We ran r2SCAN meta-GGA on monoclinic calcium metaniobate (CaNb2O6) in No. 12 and found that its static dielectric constant κ is 15.0. Experimentally, CaNb2O6 (Pbcn) has a static permittivity of 22.8 (298 K, component 11, at 5-500 kHz).